DFT results

1. Nb2Fe (I4/mcm): DFT (LDA) DOS within ~0.4 eV of EF 1.185 states/eV per atom
2. RhNiP (P31m): DFT (PBEsol) DOS within ~0.4 eV of EF 0.472 states/eV per atom
3. Y4SbAsSe2 (P2/m), germanium dopant on an antimony site (Ge_{Sb}), 1/4 substitution: DFT (r2SCAN) DOS within ~0.4 eV of EF 0.324 states/eV per atom
4. TaWMo4P6 (P1), neutral molybdenum vacancy (V_{Mo}) (site 4 of 4), supercell of 36 atoms: HSE12s DOS within ~0.4 eV of EF 0.337 states/eV per atom